DFT results

C7H4BrF2NO [P212121, #19] by r²SCAN+rVV10 => formation energy -0.38 eV per atom
CsRbUCl6 [P-31c, #163] by r²SCAN+U => energy above hull 39 meV/atom, density 3.24 g/cm³
V2Ru3Rh3 [Pmmm, #47] by DFT-r2SCAN => interband ε2 (0.5 eV) 93, interband ε2 (0.75 eV) 60, interband ε2 (1 eV) 68, interband ε2 (1.25 eV) 65, interband ε2 (1.5 eV) 55, interband ε2 (2 eV) 57
Sc3Sb2Te [P63/mmc, #194] by r²SCAN+rVV10 => unscreened plasma energy of free electrons 2.79 eV, least unscreened plasma energy over polarisations 1.16 eV, lowest plasmon 16.07 eV, sunlight absorbed by an opaque piece 59 %, daylight through a 10 nm film 35 %, width of hyperbolic range 0.13 eV
SrRhAsF [P4/nmm, #129] by DFT-r2SCAN => mean Bader basin volume (Sr) 17.2 Å³, mean Bader basin volume (Rh) 18.7 Å³, mean Bader basin volume (As) 23.4 Å³, mean Bader basin volume (F) 14.3 Å³
CaRhSb2 [R3m, #160] by r²SCAN+rVV10 => field gradient Vzz (Ca) -1.24 ×10²¹ V/m², field gradient's asymmetry (Ca) 0.00, quadrupole coupling size (Ca) 1.22 MHz, highest NQR line (Ca) 0.262 MHz, field gradient Vzz (Rh) 2.47 ×10²¹ V/m², field gradient's asymmetry (Rh) 0.00
K2TeO4 [Fddd] by DFT-r2SCAN => electrons per atom (filled shells, O 2p) 5.0, band centre from the valence band top (filled shells, O 2p) -1.19 eV
Ba3CrZr2O9 [C2/m] by r²SCAN+U => bulk over shear modulus 1.59, longitudinal sound speed 6.93 km/s, transverse sound speed 4.06 km/s, mean sound speed 4.50 km/s, Debye temperature 558 K, minimum lattice thermal conductivity 1.5 W/(m K)